At the r2SCAN meta-GGA level, the (100) surface of CaCu2GeS4 (I-42m) (8.7 Å film) shows an ionization energy of 5.08 eV. According to GGA-PBEsol, the (11-20) surface of CuBiS2 (R-3m) (10.4 Å film) has an electron affinity (EA) of 4.29 eV. At the GGA-PBEsol level, a neutral Si vacancy (next to 2 Pt, 1 Si and 6 Ti) in Ti3Pt4Si4 (C2/m) (33-atom cell) shows a density of states within about 0.4 eV of the Fermi energy of 0.557 states/eV per atom. According to rVV10, a (0001) slab of heazlewoodite-type Ni3Se2 (19.0 Å film) (remark: doubtful: it includes the strain energy of another functional's geometry) has a surface energy per unit area of 1.24 J m-2. According to r²SCAN+D3(BJ), NbW2S3Te2Se (Cm, No. 8) has an average bond length from Te to its 3 closest atoms of 2.753 Å and an average bond length from Se to its 3 closest atoms of 2.559 Å. According to HSE06 hybrid DFT, a Bi-for-Ta substitution in thoreaulite (Ta2SnO6) (1 in 8) has an a of 17.34 Å, a unit-cell parameter b of 4.887 Å, a c-axis length of 5.593 Å, a doped-site bond distance d_avg, averaged over the 6 nearest neighbours of 2.081 Å and a per-atom volume change ΔV/V_0 of 1.310 %. At the r²SCAN+D3(BJ) level, RuAu2O5 (I4mm) shows a V/N of 14.4 A^3/atom. At the r²SCAN+SOC level, CaPd2In7 (I4/mmm, No. 139) shows a computed bandgap of 0.00 eV. According to GGA-PBEsol, the (100) surface of MoMn2B4 (Immm) (6.0 Å film) has an average nearest-neighbor distance of 1.926 Å, a film thickness (nucleus to nucleus) of 4.614 Å and a shortest interatomic contact of 1.713 Å. According to HSE06 hybrid DFT, a (10-10) film of Y3PtIn3Sn2 (about 13 Å thick (on the ordered crystal's own axes), with Ge for the outermost Sn) has a computed bandgap of 0.00 eV. At the PBEsol+DMFT level, a (110) slab of HfTiMnRh (P4mm, No. 99) (6.5 Å film) shows a max. long-lived d moment (PM state) of 2.344 μ_B and an instantaneous d-shell moment (maximum over sites) of 2.860 μ_B. At the r2SCAN meta-GGA level, a neutral P vacancy in In3PAs2 (P63mc, No. 186) (36-atom cell) (remark: doubtful) shows a net spin magnetic moment per cell of 0.334 μ_B and a largest local magnetic moment (spin contribution) of 0.036 μ_B.